Simulation summary

Compound	Case	Theory	Remark	E_CBM - E(0/2-) [eV]	E(0/2-) - E_VBM [eV]
interstitial oxygen in amorphous InGaZnO4 quenched at 3 K/ps	at a site where it rests at charge 0 as a peroxide ion, with O bonded to Ga at 1.98 Å, In at 2.39 Å, In at 2.48 Å, and O bonded to Zn at 2.09 Å, Zn at 2.12 Å, Ga at 2.13 Å	HISS	a learned potential made the glass; not checked against measurements, and a related check on crystals missed; one site in one model; includes a lasting rearrangement of the glass	1.19	2.40